DFT results

* FePd2Au (P4/mmm), spins 120° spiral: GGA-PBEsol average nearest-neighbor distance 2.642 angstrom